Calculated properties

[r2SCAN+rVV10] (101) surface of α-cristobalite SiO₂ with 4.9 Q³ silanols/nm², band of the Si-O stretch of OH bonded to Hf and Si (one mode per cell) at the reacting site after the step O-Hf(OMe)3* + H2S → O-Hf(OMe)2(SH)* + MeOH (earlier: Hf(OMe)4 monomer binds at O-H and loses OMe as MeOH), 1.6 nm² cell (remark: such values missed their lab check in r2SCAN+rVV10; the product may have lower forms; less sure, as it couples to atoms that were held): harmonic wavenumber = 835 1/cm
[rev-vdW-DF2] Ge(111), with one H on each top Ge atom, band of the Ge-H stretch of GeH bonded to three Ge (5 modes per cell) at the reacting site before the step Ge-H* + MoO2Cl2 → Ge-MoO2Cl* + HCl, 1.2 nm² cell: intensity-weighted average harmonic wavenumber = 1958 1/cm
[r2SCAN+rVV10] InGaZnO₄ (amorphous, surface OH: 6.9 nm⁻²), band of the rock of CH3 bonded to Si (mixed with the antisymmetric Si-C stretch of CH3 bonded to Si; the 3rd highest in wavenumber of 3 such; one mode per cell) at the reacting site before the step O-H* + O-SiMe2(NMe2)* → (O)2SiMe2* + HNMe2 (earlier: SiMe2(NMe2)2 binds at O-H and loses NMe2 as HNMe2), 1.2 nm² cell (remark: such values missed their lab check in r2SCAN+rVV10; one small patch, and a learned potential made the glass): harmonic wavenumber = 682 1/cm, ω_harm (D in place of H) = 544 1/cm
[DFT-PBEsol] Mo(110) (clean), band of the bend of CH bonded to two C and two Mo (the 7th highest in wavenumber of 7 such; 3 modes per cell) at the reacting site before the step C5H5* → C5H4* + H* (earlier: Cp is adsorbed alone), 1.1 nm² cell (remark: such values missed their lab check in r2SCAN+rVV10): intensity-weighted average harmonic wavenumber = 745 1/cm
[rev-vdW-DF2] Ir(111)-(2×2)-O (fcc hollow, 1/4 ML), band of the antisymmetric deformation of CH3 bonded to Pt (6 modes per cell) at the reacting site after the step Pt(MeCp)Me3 → C9H15Pt* + H* (Pt(MeCp)Me3 dissociates at a C-H bond of the ring's methyl), 1.0 nm² cell (remark: such values missed their lab check in r2SCAN+rVV10; the product may have lower forms): intensity-weighted average harmonic wavenumber = 1412 1/cm
[DFT-PBEsol] hydroxylated (0001) surface of hexagonal La₂O₃ with 10.0 OH groups per square nanometer, band of the O-H stretch of OH bonded to three La (3 modes per cell) at the reacting site after the step O-H* + MoO2Cl2 → O-MoO2Cl* + HCl, 1.2 nm² cell (remark: such values missed their lab check in r2SCAN+rVV10; one of several forms of this termination; the product may have lower forms): intensity-weighted average harmonic wavenumber = 3684 1/cm
[rev-vdW-DF2] NH₂/NH-terminated β-Si₃N₄(0001) (6.0 NH₂ nm⁻², 6.0 NH nm⁻²), band of the Si-N stretch of NH2 bonded to Si (2 modes per cell) at the reacting site before the step N-H* + SiMe2(NMe2)2 → N-SiMe2(NMe2)* + HNMe2, 1.5 nm² cell (remark: such values missed their lab check in r2SCAN+rVV10): intensity-weighted average harmonic wavenumber = 811 1/cm
[PBEsol at r2SCAN's lattice] baddeleyite (ZrO₂), Ge_Zr–N_O center, charge +4, at a 3-fold site of O, C1 symmetry, local vibrational mode: the 2nd highest of 2, mainly a stretch of O-N (remark: its lab check passed, but had no case like this): harmonic wavenumber = 1044 1/cm
[r2SCAN+rVV10] α-Al₂O₃(0001) (hydroxylated, bridging OH: 15.3 nm⁻²), band of the bend of OH bonded to two Al (the higher in wavenumber of 2 such; 5 modes per cell) at the reacting site before the step O-H* + Ru(EtCp)2 → O-Ru(EtCp)* + EtCpH, 1.4 nm² cell (remark: such values missed their lab check in r2SCAN+rVV10): intensity-weighted average harmonic wavenumber = 932 1/cm, ω_harm (D in place of H) = 699 1/cm
[r2SCAN+rVV10] hydroxylated wurtzite ZnO(0001) (5.6 bridging OH/nm²), band of the Zn-O stretch of O bonded to Hf and Zn (mixed with the Zn-O stretch of OH bonded to Hf and Zn; one mode per cell) at the reacting site after the step O-H* + HfCl4 → O-HfCl3* + HCl, 1.1 nm² cell (remark: such values missed their lab check in r2SCAN+rVV10; the slab has an unscreened polarization field; the product may have lower forms): harmonic wavenumber = 461 1/cm, ω_harm (D in place of H) = 457 1/cm
[DFT-r2SCAN] zinc-blende AlAs (F-43m), vacancy of Al next to interstitial H, charge 0, C3v symmetry, local vibrational mode: the 2nd highest of 2, a bend or wag of H across its bond to As, 2-fold degenerate (remark: the ground state's spin is unsure): harmonic wavenumber = 561 1/cm, harmonic vibrational frequency (64-site supercell, single k-point) = 533 1/cm
[DFT-r2SCAN] wurtzite AlN, v_N–Hᵢ center, charge -1, C1 but nearly Cs symmetry, local vibrational mode: the 3rd highest of 3: harmonic wavenumber = 1145 1/cm
[HSE06 at r2SCAN's lattice] cubic Y₂O₃ (#206), Al_Y–N_O center, charge +4, C1 symmetry, local vibrational mode: the 3rd highest of 6 (remark: its lab check passed, but had no case like this): harmonic wavenumber = 831 1/cm
[PBEsol at r2SCAN's lattice] wurtzite GaN (#186), P_N–Fᵢ center, charge +3, C1 symmetry, local vibrational mode: the 2nd highest of 5, in a phonon gap (remark: its lab check passed, but had no case like this; the structure may be metastable in r2SCAN): harmonic wavenumber = 460 1/cm
[DFT-PBEsol] bare Ru(0001), band of the antisymmetric stretch of H bonded to B and Ru (the higher in wavenumber of 2 such; one mode per cell) at the reacting site after the step BH3 → BH2* + H*, 1.0 nm² cell (remark: such values missed their lab check in r2SCAN+rVV10; the product may have lower forms): harmonic wavenumber = 1154 1/cm
[DFT-PBEsol] clean Si(001)-2×1, band of the rock of NH2 bonded to Ge (one mode per cell) at the reacting site after the step NH3(g) → NH2* + H* (at neighbouring atoms of two dimers in one row (bare Ge and bare Ge)), 2.4 nm² cell (remark: the product may have lower forms): harmonic wavenumber = 857 1/cm
[HSE06 at r2SCAN's lattice] zinc-blende GaAs, Se_As–Si_As center, charge 0, Cs symmetry, local vibrational mode: the 3rd highest of 3, mainly a stretch of Ga-Si: harmonic vibrational frequency (64-site supercell, single k-point) = 384 1/cm
[PBEsol at r2SCAN's lattice] tetragonal rutile SnO₂, N_O–Zn_Sn center, charge +2, C1 symmetry, local vibrational mode: the highest of 2 found about its light atoms (remark: its lab check passed, but had no case like this): harmonic wavenumber = 1010 1/cm
[DFT-PBEsol] 2H-WS2 (P63/mmc), N on S's site next to Ta on W's site, 2H polytype, at the measured lattice, charge 0, Cs symmetry, local vibrational mode: the highest of 4: harmonic wavenumber = 621 1/cm
[PBEsol at r2SCAN's lattice] C (#227), Sn_C–Cᵢ center, charge -2, Cs symmetry, local vibrational mode: the 3rd highest of 6 found about its light atoms, mostly of atoms other than the defect's C (remark: the defect has a further local mode, which wasn't calculated): harmonic wavenumber = 1494 1/cm
[r2SCAN+rVV10] Si0.5Ge0.5(100), with OH on each dimer's Si and H on its Ge, on alternate sides of the row, gain peak (mostly the Ge-H stretch of GeH bonded to Ge and two Si) in the infrared difference spectrum (after less before, reacting groups only, field normal to the surface, 20 cm-1 line width) of the step O-H* + SiMe3(NMe2) → O-SiMe3* + HNMe2, 1.2 nm² cell (remark: one random arrangement of the alloy; the product may have lower forms): harmonic wavenumber = 2072 1/cm
[r2SCAN+rVV10] bixbyite In₂O₃(111), clean surface, band of the Hf-O stretch of O bonded to Hf and two In (one mode per cell) at the reacting site after the step HfCl4 → HfCl3* + Cl*, 1.8 nm² cell (remark: such values missed their lab check in r2SCAN+rVV10; the product may have lower forms): harmonic wavenumber = 590 1/cm
[r2SCAN+rVV10] hydroxylated monoclinic HfO₂(-111) slab carrying 2.3 bridging and 2.3 terminal OH groups per square nanometer, band of the antisymmetric Mo-O stretch of O bonded to Hf and Mo (the higher in wavenumber of 2 such; 2 modes per cell) at the reacting site after the step O-H* + O-MoO2Cl* → (O)2MoO2* + HCl (earlier: MoO2Cl2 binds at O-H and loses Cl as HCl), 1.3 nm² cell (remark: such values missed their lab check in r2SCAN+rVV10; other bonds also changed, which the equation doesn't show; the product may have lower forms): intensity-weighted average harmonic wavenumber = 778 1/cm, ω_harm (D in place of H) = 753 1/cm
[r2SCAN+rVV10] 2×1 Si₀.₂₅Ge₀.₇₅(001) with an adlayer of hydrogen everywhere but the reacting site, band of the symmetric stretch of H bonded to B and Si (mixed with the antisymmetric stretch of H bonded to B and Si; one mode per cell) at the reacting site after the step B2H6(g) → BH3* + BH3(g) (at the two atoms of one dimer (bare Si and bare Si)), 2.5 nm² cell (remark: the product may have lower forms): harmonic wavenumber = 1715 1/cm, ω_harm (D in place of H) = 1234 1/cm